Compound & Symmetry & Case & Theory & Remark & Resonance frequency for phonon scattering [THz] \\
\hline
zinc-blende GaAs & F-43m & B on As's site, charge -2 & PBEsol (partly with r2SCAN force constants) + T-matrix & not checked against measurements; the defect's scattering is probably a little low; a weak resonance can come from the cell's size & 3.3 \\